Calculated properties

crystal	symmetry	system	method	remark	result
MgAg₅Zn	P4/mmm	neutral Zn antisite on the Ag site (11-fold site), periodic cell with 28 atoms	DFT-PBEsol	-	electronic DOS in a window of about ±0.4 eV centered on the Fermi energy 0.307 states/eV per atom
In₂Al₂NP₃	P3m1	(112̄0)-oriented surface, film thickness 3.8 Å	DFT-PBEsol	-	E_surf 0.63 J/m^2
TaRh2Al	-	(110) film, about 10 Å thick, with Sn for the outermost Al	HISS	-	computed band gap 0.00 eV
Hf₃NbC₂Si₂	P3m1	(112̄0)-oriented surface, film thickness 6.4 Å	DFT-HSE06	-	computed band gap 0.00 eV
Zn₆Se₄TeS	C222	-	DFT-r2SCAN	-	G_VRH 30.67 GPa; Hill Young's modulus EH 79.49 GPa; largest normal-mode wavenumber at the simulation cell's Brillouin-zone center 293.4 cm^-1; mixing energy relative to Zn₃Se₂Te and Zn₃Se₂S in the I4̄m2 structure 4.096 meV atom⁻¹; Poisson's ratio (Hill) 0.296; polycrystalline longitudinal sound velocity 4.489 km s⁻¹
SrPdAgSi₂	I4̄m2	-	vdW-DF3-opt2	-	electronic DOS in a window of about ±0.2 eV centered on the Fermi energy 0.434 states/eV per atom
Pd5Ni	R32	(10-10) surface, 6.7 Å film	DFT-PBEsol	doubtful	spin polarization near the Fermi level -46.94 %
Pb₆S₅Te	P2/m	Bi substituting for Te, site fraction 1/4	TM	doubtful: it includes the strain energy of another functional's geometry	substitutional energy 1.63 eV